Nb-doped HfO₂ (isolated dopant, Δμ(O) = −4.5 eV) | VASP (PBEsol, Makov-Payne) | relaxation energy of the first electron: 0.720 eV | optical depth of the first electron: 1.81 eV | binding energy: 0.000 eV